Computed values

With HSE06 ΔSCF on r²SCAN geometries, we obtain for an O atom (neighbours Ga at 1.90 Å (which has 4 O), Ga at 1.96 Å (3 O), Ga at 1.99 Å (4 O); 2.03 Å from the defect) at an O vacancy (charge 0; the missing O was bonded to 2 Ga and 1 Zn; nearest metals Ga at 1.7 Å, Ga at 1.8 Å, Zn at 1.9 Å, Zn at 2.9 Å and Zn at 3.6 Å) in a-InGaZnO4 (low density, 5.24 g/cc) (remark: not checked against measurements; a learned potential made the glass) an oxygen 1s core-level binding energy minus its mean value in the film without defects of 0.48 eV.
Calculations on a H interstitial defect next to a C substitutional on Si in low quartz (SiO2) (charge +1, atom: O with 1 H at 0.97 Å and 1 Si at 1.63 Å, 1.0 Å from the defect) with HSE06 ΔSCF on r²SCAN geometries (remark: such values missed their lab check) yield a ΔBE(O 1s) vs. defect-free bulk of 1.03 eV.
Calculations on an O atom (bonded to C; 4.1 Å above the adsorbate-free surface's top heavy atom) of intact adsorbed Mo(CO)6 on bare Si(100), with buckled dimers (p(2×2)) (coverage 0.85 per nm²) with HSE06 ΔSCF on r²SCAN+rVV10 geometries (remark: not checked against measurements; at best metastable, as a reacted form is lower; less sure, as electrons probably drifted into a level that the hole pulls down) yield a core-level O 1s binding-energy shift (relative to O bonded to C in gaseous hexacarbonylmolybdenum) of -0.78 eV.
Calculations on a W substitutional on In in c-In2O3 (charge +3, on the In site with 6 O at 2.13 to 2.23 Å, atom: O with 1 W at 1.88 Å and 3 In at 2.32 to 2.43 Å, 1.9 Å from the defect) with r²SCAN ΔSCF (remark: such values missed their lab check) yield a ΔBE(O 1s) vs. defect-free bulk of 1.99 eV, an initial-state term of ΔE_B(O 1s) (defective minus perfect crystal) of 2.13 eV and a final-state relaxation contribution to the O 1s BE shift from the perfect-lattice value of -0.14 eV.